Calculated properties

* Y3RhSi3 (C2/m): r2SCAN+rVV10 volume 20.1 Å³ per atom
* BeIBr (Pmm2): r2SCAN+rVV10 volume 27.8 Å³ per atom